crystal, symmetry, system, theory, remark, formation energy with Fermi level in mid gap [eV]
LiBO2, I-42d, "interstitial B, in the growth that favours it most", r2SCAN with HSE06 band edges, further charges may be stable, 4.90
NiAs-type barium oxide, -, "chlorine substituting for oxygen (Cl_O), growth conditions giving the lowest defect formation energy", r2SCAN with HSE06 band edges, further charges may be stable, -0.20